Computed values

Calculations on Si substituting for P (next to 3 B and 1 Ga) in GaB2P2Sb (P3m1) (1 in 8) with DFT (PBEsol) yield a substitutional energy of 0.1 eV.
Calculations on a P dopant on an As site in Hf2Ni9As (P4/mmm) (1 of 4 replaced) with DFT (PBEsol) yield a density of states within about 0.4 eV of the Fermi energy of 0.438 states/eV per atom.